Compound; Symmetry; Functional; Remark; ΔH_mix relative to Cs₂TeCl₄I₂ (I4/mmm) and K₂TeCl₄I₂ (I4/mmm) [meV atom⁻¹]
CsK₃Te₂Cl₈I₄; #115; WC; doubtful: the cell and its end members may not have kept one structure; 1.960